LaBa3S4 in Cmmm | r2SCAN+rVV10 | colour CIELAB (L*): 34 | colour CIELAB (a*): -2 | colour CIELAB (b*): -14 | colour CIELAB (C*): 15
Ti8Al4CN3 in P-3m1 | r2SCAN | colour CIELAB (L*): 74 | colour CIELAB (a*): -3 | colour CIELAB (b*): -3 | colour CIELAB (C*): 4